| Formula | Symmetry | Case | Theory | Result |
|---|---|---|---|---|
| cubic Al2Ti6CO | Fm-3m | - | DFT (r2SCAN) | volume per atom 14.2 Å3/atom |
| A15 Cr3Ge | - | spin polarization neglected | DFT (r2SCAN) | ΔHf 0.09 eV/atom |